compound; case; method; remark; result
gaseous Te(tBu)2; name: bis(tert-butyl)tellurium; CCSD(T)//ωB97X-D3(BJ); not checked against measurements; "vertical ionisation energy (VIE) 7.42 eV; adiabatic ionization energy (AIE) 7.35 eV"
gaseous SiCl3(dmae); name: trichloro(2-dimethylaminoethoxy)silane; PBE0-D3(BJ)//ωB97X-D3(BJ); not checked against measurements; "vertical ionisation energy (VIE) 8.51 eV; adiabatic ionization energy (AIE) 7.57 eV; electron affinity (adiabatic) 0.39 eV; vertical detachment energy of the anion 2.32 eV"
gaseous TiCl(OMe); name: chloro(methoxo)titanium; CCSD(T)//ωB97X-D3(BJ); not checked against measurements; "vertical ionisation energy (VIE) 7.41 eV; adiabatic ionization energy (AIE) 7.17 eV; vertical electron affinity 0.89 eV; electron affinity (adiabatic) 0.92 eV; vertical detachment energy of the anion 0.96 eV"
gaseous SiMe(NMe2)2; name: bis(dimethylamido)(methyl)silicon; PBE0-D3(BJ)//ωB97X-D3(BJ); not checked against measurements; "vertical ionisation energy (VIE) 6.38 eV; adiabatic ionization energy (AIE) 5.20 eV; vertical electron affinity 0.06 eV; electron affinity (adiabatic) 0.79 eV; vertical detachment energy of the anion 1.39 eV"